PBEsol gives a neutral N vacancy in AlN [F-43m] (32-atom cell) (remark: doubtful) a net spin moment of the cell of 0.001 μB and a largest spin moment on one atom of 0.000 μB. PBEsol predicts that As substituting for O (site 1 of 9) in rhombohedral Ca3SiO5 [R3m] (1 in 15) has a net spin moment of the cell of 1 μB and a largest spin moment on one atom of 0.243 μB. revPBE gives neutral interstitial Li in Ti$_5$SiN$_8$ [I$\bar{4}$, #82] (28-atom host supercell) (remark: doubtful) a net spin moment of the cell of 0.000 μB and a largest spin moment on one atom of 0.000 μB. HSEsol gives a neutral Te vacancy (next to 3 Mn and 1 Zn) in MnZnTe$_2$ [R3m, #160] (28-atom host supercell) (remark: not the ground state; doubtful) a net spin moment of the cell of 35 μB. r2SCAN gives In substituting for Si in Zn2SiO4 [I-42d] (1 in 4) a net spin moment of the cell of 1 μB and a largest spin moment on one atom of 0.128 μB. PBEsol predicts that a Sn atom occupying an Al lattice site (site 1 of 3) in GaAl$_3$O$_6$ [R3, #146] (1 out of 12) has a net spin moment of the cell of 0.924 μB and a largest spin moment on one atom of 0.311 μB. PBEsol predicts that Hg substituting for Al in AlBN2 [Pmc21] (12.5% Hg) has a net spin moment of the cell of 0.974 μB and a largest spin moment on one atom of 0.164 μB. revPBE predicts that C substituting for N in wurtzite InN [P63mc] (25% C) (remark: doubtful) has a net spin moment of the cell of 0.331 μB and a largest spin moment on one atom of 0.095 μB. mBJ predicts that a N atom occupying an O lattice site (site 2 of 4) in hafnium zirconate (HfZrO$_4$) [Pc, #7] (x_N = 6.25%) has a net spin moment of the cell of 1 μB and a largest spin moment on one atom of 0.551 μB. LDA gives a neutral Ge vacancy (site 2 of 2) in GeSi$_2$N$_4$ [Pm, #6] (28-atom host supercell) (remark: doubtful: the moment doesn't fit the electron count, so bands are partly filled on this k-mesh) a net spin moment of the cell of 3.595 μB and a largest spin moment on one atom of 0.651 μB. HSE06 predicts that a Br atom occupying a S lattice site (site 2 of 3) in Na$_2$Sr$_2$CS [P$\bar{6}$, #174] (1 out of 6) (remark: doubtful) has a net spin moment of the cell of 0.000 μB and a largest spin moment on one atom of 0.000 μB. vdW-DF-C09 predicts that a neutral Al vacancy in zinc-blende aluminum monophosphide (54-atom host supercell) (remark: doubtful: the moment doesn't fit the electron count, so bands are partly filled on this k-mesh) has a net spin moment of the cell of 1.25 μB and a largest spin moment on one atom of 0.214 μB.